At the r2SCAN+D3(BJ)-ATM level, a sheet of InSbTe<sub>2</sub>Se (remark: doubtful) shows an electron affinity χ of 5.14 eV. According to PBE, AgNO3 (R3m) has a static ε<sub>r</sub> of 11.0. In experiments on AgNO3 (Pbca), the static permittivity is 9 (293 K, at 500 kHz). At the r2SCAN level, Ga4NP3 (P-4m2) (+4.5% shear strain between [100] and [001]) shows a lowest zone-centre optic mode frequency (negative when imaginary) of 89.50 1/cm. At the HSE06@PBE level, a sheet of NbReS<sub>4</sub> (+4.8% biaxial strain in its plane) shows a calculated direct gap E<sub>g</sub>,dir of 1.709 eV. At the SevenNet-0 (machine-learned potential) level, NaCl-type cerium monoxide (-1.5% biaxial strain in the (111) plane) (remark: without LO-TO splitting) shows an ω<sub>max</sub>(Γ) of 269 1/cm. At the PBEsol level, Sr<sub>2</sub>PbZrO<sub>6</sub> (P4/mmm) (on the lattice of Sr2TiZrO6) shows a calculated direct gap E<sub>g</sub>,dir of 2.321 eV. At the PBE level, LiAlSn<sub>2</sub>O<sub>6</sub> (R3) (remark: doubtful) shows a hole conductivity effective mass (directional harmonic mean) of 1.875 m_0. According to SevenNet-l3i5 (machine-learned potential), RuNi<sub>3</sub>Si<sub>4</sub> (Pm) has a formation energy from the elements of -0.54 eV per atom. At the PBEsol level, Mn<sub>2</sub>ZrTiO<sub>6</sub> (R3) (+3.6% biaxial strain in the (0001) plane) (remark: not the ground state) shows a unit-cell edge length a of 5.457 Å, a c of 13.59 Å, a mass density of 4.903 g/cm3, an average distance from each atom to its closest neighbor of 2.025 Å, a minimum distance from Ti to its nearest neighbors of 1.927 Å and a first-shell Ti bond distance (max.) of 2.081 Å. According to LDA, a sheet of Ga<sub>6</sub>Se<sub>5</sub>S (remark: doubtful) has a hole conductivity effective mass (directional harmonic mean) of 3.175 m_0. According to rVV10, ScGe2GaSe5 (P3m1) has a formation energy from the elements of -0.67 eV per atom. According to HSE06, cubic perovskite cesium tin iodide (+2% uniaxial strain along [001]) has a calculated E<sub>g</sub> of 0.82 eV. At the PBEsol level, Ag<sub>5</sub>NCl<sub>2</sub> (R-3m) shows an atomic volume of 18.6 Å3/atom. At the LDA level, Ge4STe3 (Pm) (remark: doubtful: it includes the strain energy of another functional's geometry) shows a formation energy from the elements of -0.10 eV per atom. According to PBE+U, Mg<sub>3</sub>FeCr<sub>8</sub>O<sub>16</sub> (Cm) has an atomic volume of 10.9 Å3/atom. According to mBJ, α-lead orthovanadate (C2) has a calculated E<sub>g</sub> of 3.30 eV. According to PBE, Sc<sub>2</sub>BiAlO<sub>6</sub> (R3) has a formation energy from the elements of -2.73 eV per atom. At the PET-OMat-S (machine-learned potential) level, CdZnTe<sub>2</sub> (R3m) (-1% biaxial strain in the (0001) plane) shows an atomic volume of 32.4 Å3/atom. At the SevenNet-0 (machine-learned potential) level, SnC2O6 (C222) (remark: without LO-TO splitting) shows an ω<sub>max</sub>(Γ) of 1041 1/cm. According to r2SCAN, Ga<sub>2</sub>PAs (Pmn2<sub>1</sub>) (+2% biaxial strain in the (001) plane) has an energy relative to the unstrained structure of 7.021 meV per atom and a mean biaxial stress (tension positive) of 2.556 GPa. At the revTPSS level, KCa<sub>4</sub>AsO<sub>3</sub> (P-6m2) shows a calculated direct gap E<sub>g</sub>,dir of 1.688 eV. According to PET-OMat-S+D3(BJ) (machine-learned potential), CuGaW<sub>2</sub>O<sub>8</sub> (P2) (+1% biaxial strain in the (010) plane) has an atomic volume of 11.1 Å3/atom. At the PBEsol level, CaGa<sub>2</sub>Al<sub>2</sub> (C2/m) shows a mass density of 3.804 g/cm3, an average distance from each atom to its closest neighbor of 2.684 Å, a unit-cell edge length a of 11.86 Å, a cell length b of 4.303 Å, a c of 8.660 Å and a β angle of the conventional unit cell of 112.7 degrees. At the PBE0@PBE level, La<sub>2</sub>ZrN<sub>2</sub>S<sub>2</sub> (P-6m2) shows a calculated direct gap E<sub>g</sub>,dir of 2.080 eV. At the PBEsol level, Si<sub>5</sub>C<sub>3</sub>Ge<sub>2</sub> (I-4m2) shows an atomic volume of 13.8 Å3/atom. According to PBE, Ga<sub>3</sub>PAs<sub>2</sub> (Imm2) has a hole conductivity effective mass (directional harmonic mean) of 0.091 m_0. At the PBE level, AgGaSeTe (Fmmm) shows a mass density of 6.423 g/cm3, an average distance from each atom to its closest neighbor of 2.676 Å, a unit-cell edge length a of 6.458 Å, a cell length b of 10.10 Å, a c of 12.18 Å and a ⟨d<sub>NN</sub>⟩ (Ag site, 10-fold coordination) of 3.302 Å. At the MACE-MPA-0 (machine-learned potential) level, Cd<sub>2</sub>MgZnSe<sub>4</sub> (P222<sub>1</sub>) shows a Voigt–Reuss–Hill shear modulus of 16.56 GPa and an E<sub>Hill</sub> of 44.15 GPa. According to LDA, ZnHgTe<sub>2</sub> (P-4m2) (+1% biaxial strain in the (001) plane) has an atomic volume of 30.9 Å3/atom. At the LDA level, Ge<sub>2</sub>As<sub>2</sub>Te<sub>5</sub> (P-3m1) shows an atomic volume of 26.1 Å3/atom. At the LDA level, ScYAl<sub>2</sub>O<sub>6</sub> (P-3m1) (-0.8% biaxial strain in the (11-20) plane) shows a hole conductivity effective mass (directional harmonic mean) of 1.122 m_0. According to HSEsol, YAlN2 (P4/mmm) has a calculated direct gap E<sub>g</sub>,dir of 1.575 eV.